First-principles data

With DFT (PBEsol), we obtain for Co2Ni2Ru (No. 166) (remark: not the ground state) a net magnetic moment of 0.79 μB per atom.